Task: estimate the GGA-PBE result for neutral antisite selenium on the sulfur sublattice (site 1 of 2) in orthorhombic ordered W0.75Mo0.25SSe (space group Pmm2) (24 atoms per supercell, pure elements as reference) (remark: doubtful: it includes the strain energy of another functional's geometry).
Answer: E_form 0.59 eV

Task: estimate the GGA-PBEsol result for the (010) surface plane of orthorhombic TiWSi4 (space group Amm2) (8.4 Å thick).
Answer: γ_surf 2.02 J m-2

Task: estimate the r²SCAN result for orthorhombic ordered Si0.5Ge0.5 (space group Pmma) (remark: doubtful: it includes the strain energy of another functional's geometry).
Answer: formation energy from the elements 0.02 eV/atom

Task: estimate the RPBE result for monoclinic ordered W0.5Mo0.5Te2 (space group C2/m) (remark: doubtful: it includes the strain energy of another functional's geometry).
Answer: formation energy from the elements -0.15 eV/atom

Q: What does GGA-PBEsol give for zinc at the indium position in InAs (1/16 substitution)?
A: The theoretical energy separation between the highest filled and lowest empty states is 0.000 eV.

Task: estimate the PET-OMAD-S (machine-learned potential) result for orthorhombic HfSnS4 (space group Imma) (remark: without LO-TO splitting).
Answer: maximum zone-center phonon frequency (no LO-TO splitting) 328 cm^-1

Task: estimate the PET-OMat-S (machine-learned potential) result for the (10-10) surface plane of trigonal TiFeS2 (space group P-3m1) (5.8 Å thick).
Answer: γ_surf 0.47 J m-2

Task: estimate the r²SCAN result for radium at the rubidium position in cubic perovskite RbCaF3 (1/7 substitution).
Answer: lattice constant a 4.491 Å, average distance from the impurity site to the 12 nearest atoms 3.001 Å and relative change in mean atomic volume 2.135 %

Task: estimate the GGA-PBE result for ZnGe2O5 (space group Cmcm).
Answer: G_VRH 62.59 GPa, E_VRH 166.8 GPa, maximum zone-centre phonon frequency ω_max of the modelled cell 805.0 cm^-1, Poisson's ratio from the Hill-averaged bulk and shear moduli 0.333, longitudinal sound speed in the polycrystalline material 6.796 km/s and transverse elastic wave velocity in the polycrystal 3.403 km/s

Task: estimate the GGA-PBEsol result for monoclinic ScGa2AlO6 (space group Cm).
Answer: lattice constant a 10.95 Å, cell parameter along the b axis 3.003 Å and unit-cell edge length c 6.476 Å

Q: What does DFT-LDA give for monoclinic Ga3AsPN (space group P21)?
A: The electron band mass is 0.11 m₀.

Task: estimate the PET-OMat-S (machine-learned potential) result for the (001) surface of RuCo4 (space group C2/m) (10.5 Å film).
Answer: γ_surf 2.69 J m-2